First-principles data

GGA-PBE run on YScBN3 (Pm) finished: me* = 0.69 m_e
revPBE run on Sc5InAlN7 (Cm) finished: me* = 0.42 m_e
GGA-PBEsol run on Sr2PbZrO6 (P4/mmm) finished: me* = 0.23 m_e
GGA-PBEsol run on monoclinic AlB2In3N6 (#8), under 10 GPa pressure finished: me* = 0.25 m_e
GGA-PBE run on SeTeW, freestanding sheet, biaxial strain ε∥ = +2% finished: me* = 0.33 m_e
GGA-PBEsol run on tetragonal O6Sr2TiZr (#123) finished: me* = 0.59 m_e
GGA-PBE run on CdZn4O5 (R3m) (remark: doubtful: the gap is so narrow that the bands may be inverted) finished: me* = 0.08 m_e
GGA-PBE run on cubic titanium orthosilicate (#216), under 5 GPa pressure finished: me* = 3.51 m_e